baddeleyite-type hafnium(IV) oxide, vanadium atom occupying a Hf lattice site, charge -1, spin 1, about C1 symmetry, nucleus: O with 2 Hf at 2.02 to 2.08 Å and 1 V at 2.05 Å, 2.05 Å from the atom with the most spin | DD-PBE0 on HSE06 geometries | Fermi contact hyperfine coupling a_iso of ¹⁷O: 3.55 MHz | A_dip(¹⁷O) (A∥ = A_iso + 2A_dip): -1.43 MHz | nuclear quadrupole coupling constant of ¹⁷O: -1.97 MHz | Voronoi spin population of the atom: 0.027 electrons